Calculations on Pd$_{2}$Ag$_{5}$ (space group P-1) with r2SCAN+SOC yield a DOS within ~0.4 eV of E$_{F}$ of 0.268 states/eV per atom.

With PBEsol, we obtain for a neutral N monovacancy (site 1 of 8) in HfTa$_{2}$Nb$_{5}$N$_{8}$ (space group P1) (32-atom cell) a DOS within ~0.4 eV of E$_{F}$ of 0.284 states/eV per atom.

Calculations on a neutral Nb monovacancy in ordered NbW$_{0.5}$Mo$_{0.5}$ (space group P4/mmm) (32-atom cell) with PBEsol yield a DOS within ~0.4 eV of E$_{F}$ of 0.751 states/eV per atom.

Calculations on Au incorporated on the Ni sublattice (next to 12 Ni) in Fe$_{2}$Ni$_{5}$ (space group R-3m) (20% Au) with PBEsol yield a DOS within ~0.4 eV of E$_{F}$ of 1.138 states/eV per atom, a spin polarisation of the electronic states near the Fermi level of -53.46 %, a net spin magnetisation per cell of 7.672 Bohr magnetons and a largest single-site spin moment (m$_{max}$) of 2.642 Bohr magnetons.

Calculations on a neutral N monovacancy in MgY$_{3}$N (space group Pm-3m) (40-atom cell) with AM05 yield a DOS within ~0.4 eV of E$_{F}$ of 0.945 states/eV per atom.

With LDA, we obtain for VRuIr$_{6}$ (space group P4/mmm) a DOS within ~0.4 eV of E$_{F}$ of 0.939 states/eV per atom.

Calculations on Ta$_{2}$V$_{3}$Sn (space group P6$_{3}$/mmc) with PBEsol yield a DOS within ~0.4 eV of E$_{F}$ of 1.096 states/eV per atom, a modulus of rigidity (Hill average) of 55.61 GPa, an E$_{VRH}$ of 152.2 GPa, an elastic modulus C$_{11}$ of 254.5 GPa, an elastic modulus C$_{12}$ of 160.6 GPa and an elastic modulus C$_{13}$ of 145.6 GPa.

Calculations on Mg$_{2}$ScTi$_{3}$S$_{8}$ (space group R-3m) with PBEsol yield a DOS within ~0.4 eV of E$_{F}$ of 0.637 states/eV per atom.